Computed values

According to transition-state theory on rev-vdW-DF2//r2SCAN+rVV10, the reaction SiH3Me → SiH2Me* + H* (SiH3Me = methylsilane) on pristine Ge(100) with tilted dimers in a p(2×2) arrangement (supercell area 1.28 nm², p_gas = 10 Pa) (remark: this method missed its lab check on sticking probabilities; a lower path may exist) has a Arrhenius activation energy of the reaction from the adsorbed state (250 °C) of 0.67 eV, a log10 of the rate constant of the reaction from the adsorbed state in s⁻¹ (250 °C) of 5.9, a log10 of the reverse rate constant in s⁻¹ (250 °C) of -1.9 and a log10 of the forward rate per site in s⁻¹, ignoring the reverse reaction (250 °C) of -2.0.
At the PBE0-D3(BJ)//ωB97X-D3(BJ) level, the gas-phase dissociative ionization e⁻ + AsCl2(OtBu) → AsCl(OtBu) + Cl⁺ + 2 e⁻ (remark: not checked against measurements) shows a thermochemical threshold energy at 0 K of 16.28 eV.